DFT results

GFN1-xTB (tight binding) gives 2H-SiC (P63mc) an energy relative to the zinc blende structure of 40.91 meV/atom.

LDA (VWN) gives ZnSe (zinc selenide) (P4/nmm) (remark: doubtful: it includes the strain energy of another functional's geometry) an energy relative to the zinc blende structure of 180.3 meV/atom.

DFT (PBE) predicts that AlSb (aluminum antimonide) (P6₃/mmc) (remark: doubtful: it includes the strain energy of another functional's geometry) has an energy relative to the zinc blende structure of 198.2 meV/atom.

GFN1-xTB (tight binding) predicts that rock-salt InN (Fm3̄m) (relaxed from the rocksalt structure) has an energy relative to the zinc blende structure of 135.5 meV/atom.

SCAN gives wurtzite GaP (P63mc) (remark: doubtful: it includes the strain energy of another functional's geometry) an energy relative to the zinc blende structure of 9.41 meV/atom.

CHGNet 0.3.0 (machine-learned potential) predicts that wurtzite AlAs has an energy relative to the zinc blende structure of 4.12 meV/atom.

DFT (PBEsol) predicts that NiAs-type MgTe (P6₃/mmc) has an energy relative to the zinc blende structure of -19.33 meV/atom.